orthorhombic Rb₂OTe [#36] by DFT (r2SCAN) → theoretical Kane energy of the transition across the least direct gap 0.69 eV
trigonal LaNiAsH [#156] by DFT (r2SCAN) → volume 15.9 Å³/atom